At the HSEsol level, cubic Cd₃In₄Mg₄Zn [P4̄3m, #215] shows an average volume per atom of 23.7 A^3/atom.
According to r²SCAN, orthorhombic Li₃O₄Rh [Cmmm, #65] (+2% biaxial strain parallel to (010)) has an average volume per atom of 9.0 A^3/atom.